{"compound": "Ru(0001), with a quarter layer of O in hcp hollows (2×2)", "system": "Br atom (in Br3Ti; bonded to Ti, and to 3 Ru of the surface) of reacted TiBr4 (split into Br3Ti (on O and Ru) and Br (on Ru)), coverage 0.99 per nm²", "method": "r²SCAN ΔSCF on r²SCAN+rVV10 geometries", "remark": "its lab check passed, but had no case like this; other products may be lower", "Br 3d5/2 binding energy (referenced to the Fermi level, calibrated to one measured line) [eV]": 69.41}